Compound; System; Method; Remark; Result
amorphous SiO2 with 2.1 OSiMe3 and 2.1 OH per nm²; "C atom (in C5H8O2; bonded to 2 C and O) of reacted acetylacetone (enol) (turned into C6H11O2 (with CH3 from the slab, on Si)), coverage 0.69 per nm²"; r2SCAN ΔSCF on r2SCAN+rVV10 geometries; "not checked against measurements; one small patch, and a learned potential made the glass; the surface is metastable, as it has a lower form; other products may be lower"; "C 1s CLS (ref. C in gas-phase acacH, bonded to O and 2 C, heavy-neighbour distances 1.31, 1.38 and 1.49 Å) -1.82 eV; initial-state part of the C 1s shift (relative to C bonded to O and 2 C in gaseous Hacac, 1.31, 1.38 and 1.49 Å from its heavy neighbours) -1.18 eV; final-state (screening) part of the C 1s shift (relative to C bonded to O and 2 C in gaseous Hacac, 1.31, 1.38 and 1.49 Å from its heavy neighbours) -0.64 eV"
model 4 of SiO2 on polar 4H-SiC surfaces; "C atom (bonded to 1 C at 1.64 Å and 3 Si at 1.90 to 1.94 Å; 1.7 Å from the defect's centre; 1.3 Å into the 4H-SiC from the interface at the Si face (0001) of 4H-SiC) at a regular C-C bond with added F (charge -1; 0.2 Å into the 4H-SiC from the interface at the Si face (0001) of 4H-SiC) in a stack"; r2SCAN ΔSCF on HSE06 geometries; "atoms' shifts narrowly missed their lab check; one small model of the interface; the passivant doesn't stay bonded at the defect"; defect-induced shift in the C 1s binding energy of the same atom -0.45 eV
amorphous InGaZnO4 with a surface OH density of 6.9 nm⁻²; "C atom (in C2H5Al; bonded to 3 H and C) of the adsorbed product of the step O-H* + O-AlEt2* → (O)2AlEt* + C2H6 (earlier: AlEt3 monomer binds at O-H and loses Et as C2H6), coverage 0.86 × 10¹⁴ cm⁻²"; r2SCAN ΔSCF on r2SCAN+rVV10 geometries; "not checked against measurements; one small patch, and a learned potential made the glass; the surface is metastable, as it has a lower form; the product may have lower forms"; "ΔE_B(C 1s) relative to C bound to 3 H and C in the free Al(C2H5)3 molecule -1.38 eV; initial-state contribution to the C 1s core-level shift relative to C bonded to 3 H and C in gaseous AlEt3 -0.24 eV; ΔBE_final(C 1s) vs. C bonded to 3 H and C in gas-phase TEAL -1.14 eV"
buckled-dimer Si0.5Ge0.5(100)p(2×2) surface without adsorbates; C atom (bonded to 2 C and N) of intact adsorbed aniline, coverage 0.82 × 10¹⁴ cm⁻²; HSE06 ΔSCF on r2SCAN+rVV10 geometries; "not checked against measurements; one random arrangement of the alloy; less sure, as electrons probably drifted into a level that the hole pulls down"; ΔBE(C 1s) vs. C bonded to N and 2 C in C6H5NH2(g) -0.02 eV
hydroxylated (0001) surface of α-Al2O3 with a bridging OH density of 15.3 nm⁻²; "C atom (in a molecule with no bond to the surface; bonded to 2 H, C and Si) of intact adsorbed (3-aminopropyl)triethoxysilane, coverage 0.73 × 10¹⁴ cm⁻²"; PBEsol ΔSCF on r2SCAN+rVV10 geometries; not checked against measurements; core-level C 1s binding-energy shift (relative to C bonded to 2 H, C and Si in gaseous APTES) -0.51 eV
4H-silicon carbide; interstitial Pt, 4H polytype, charge -2, atom: C with 3 Si at 1.80 to 1.86 Å and 1 Pt at 2.04 Å, 2.0 Å from the defect; PBEsol ΔSCF on r2SCAN geometries; "such values missed their lab check; less sure, as charge may have moved towards the hole"; "C 1s core-level shift relative to the same site in the perfect crystal -1.41 eV; C 1s XPS chemical shift vs. the mean of all carbon sites in the defect-free crystal -1.44 eV"
fluorinated (001)-oriented m-HfO2 slab with 7.6 bridge-bonded F atoms per nm²; "C atom (in C6H15O3Si; bonded to 2 H, O and C; one of 3 alike) of reacted Si(OEt)4 (split into C6H15O3Si (on Hf and O) and C2H5O (on Hf)), coverage 0.95 × 10¹⁴ cm⁻²"; r2SCAN ΔSCF on r2SCAN+rVV10 geometries; "not checked against measurements; one of several forms of this termination; the surface is metastable, as it has a lower form; other products may be lower"; "C 1s CLS relative to the free Si(OEt)4 molecule, C bound to 2 H, O and C 0.19 eV; initial-state part of the C 1s shift (relative to C bonded to 2 H, O and C in gaseous Si(OEt)4) 1.18 eV; final-state (screening) part of the C 1s shift (relative to C bonded to 2 H, O and C in gaseous Si(OEt)4) -0.99 eV"
bare m-ZrO2(-111) surface; "C atom (bonded to 3 H and C; 1.9 Å above the adsorbate-free surface's top heavy atom; one of 2 alike) of intact adsorbed AlEt3, coverage 0.75 × 10¹⁴ cm⁻²"; r2SCAN ΔSCF on r2SCAN+rVV10 geometries; not checked against measurements; "ΔE_B(C 1s) relative to C bound to 3 H and C in the free Al(C2H5)3 molecule -0.74 eV; initial-state contribution to the C 1s core-level shift relative to C bonded to 3 H and C in gaseous AlEt3 0.56 eV; ΔBE_final(C 1s) vs. C bonded to 3 H and C in gas-phase TEAL -1.30 eV"
pristine (010) facet of β-phase Ga2O3; "C atom (in C4H12NSi; bonded to 3 H and Si; one of 2 alike) of reacted SiMe2(NMe2)2 (split into C4H12NSi (on Ga and O) and C2H6N (on Ga)), coverage 0.73 × 10¹⁴ cm⁻²"; r2SCAN ΔSCF on r2SCAN+rVV10 geometries; "not checked against measurements; the surface is metastable, as it has a lower form; other products may be lower"; "C 1s binding energy shift relative to C bonded to 3 H and one Si in gas-phase SiMe2(NMe2)2 0.87 eV; initial-state contribution to the C 1s core-level shift relative to C bonded to 3 H and Si in gas-phase SiMe2(NMe2)2 1.88 eV; ΔE_final(C 1s) (screening part of the BE shift, vs C bonded to 3 H and Si in gas-phase SiMe2(NMe2)2) -1.01 eV"
pristine (0001) facet of β-phase Si3N4; "C atom (bonded to 2 H, C and Ga; one of 2 alike) of intact adsorbed GaEt3, coverage 0.67 × 10¹⁴ cm⁻²"; r2SCAN ΔSCF on r2SCAN+rVV10 geometries; "not checked against measurements; the surface is metastable, as it has a lower form; partly dissociated, with a bond stretched by over 18%; at best metastable, as a reacted form is lower"; "C 1s core-level shift vs. C bonded to 2 H, C and Ga in gas-phase GaEt3 0.37 eV; ΔBE_initial(C 1s) vs C bonded to 2 H, C and Ga in gas-phase GaEt3 1.55 eV; final-state (screening) part of the C 1s shift (relative to C bonded to 2 H, C and Ga in gaseous GaEt3) -1.18 eV"
bare hexagonal La2O3(0001); C atom (bonded to 3 H and C) of intact adsorbed EtSH, coverage 0.83 per nm²; r2SCAN ΔSCF on r2SCAN+rVV10 geometries; "not checked against measurements; at best metastable, as a reacted form is lower; a little less sure, as it converged slowly"; "C 1s ΔBE vs. C bonded to 3 H and C in EtSH gas -0.83 eV; final-state (screening) part of the C 1s shift (relative to C bonded to 3 H and C in gaseous EtSH) -1.12 eV"
pristine TiN (100) facet; C atom (bonded to 2 H, C and Ru) of intact adsorbed RuCpEt(CO)2, coverage 0.86 × 10¹⁴ cm⁻²; RPBE ΔSCF on r2SCAN+rVV10 geometries; not checked against measurements; core-level C 1s binding-energy shift (relative to C bonded to 2 H, C and Ru in gaseous RuCpEt(CO)2, after adding the adsorbate-free surface's work function) -2.22 eV
clean Ir(111); "C atom (in C2H6N; bonded to 3 H and N; one of 4 alike) of the adsorbed product of the step Ti(NMe2)3* → Ti(NMe2)2* + NMe2* (earlier: Ti(NMe2)4 dissociates at its bond to NMe2), coverage 0.98 × 10¹⁴ cm⁻²"; PBEsol ΔSCF on r2SCAN+rVV10 geometries; "not checked against measurements; the product may have lower forms"; core-level C 1s binding-energy shift (relative to C bonded to 3 H and N in gaseous Ti(NMe2)4, a mean over 8 such atoms, after adding the adsorbate-free surface's work function) -0.31 eV
clean Ta(110); "C atom (in C2H5Al; bonded to 2 H and Al, and to 3 Ta of the surface) of reacted AlMe3 (split into C2H5Al (on Ta), H (on Ta) and CH3 (on Ta)), coverage 0.81 × 10¹⁴ cm⁻²"; RPBE ΔSCF on r2SCAN+rVV10 geometries; "not checked against measurements; other products may be lower"; C 1s CLS (reference: C bonded to 3 H and Al in TMAl gas, WF of the adsorbate-free surface added) -1.27 eV
bare w-ZnO(10-10); "C atom (in C2H6N; bonded to 3 H and N; one of 2 alike) of the adsorbed product of the step Zr(NMe2)4 → Zr(NMe2)3* + NMe2*, coverage 0.75 × 10¹⁴ cm⁻²"; HSE06 ΔSCF on r2SCAN+rVV10 geometries; "not checked against measurements; the product may have lower forms"; C 1s core-level binding-energy shift relative to C bonded to 3 H and N in gaseous Zr(NMe2)4, averaged over 8 such atoms -0.70 eV
pristine GaN (10-10) facet; "C atom (bonded to 2 H, C and Al; one of 2 alike) of intact adsorbed AlEt3, coverage 1.01 × 10¹⁴ cm⁻²"; PBEsol ΔSCF on r2SCAN+rVV10 geometries; "not checked against measurements; at best metastable, as a reacted form is lower"; C 1s BE shift from C bound to 2 H, C and Al in gas-phase TEAl -0.83 eV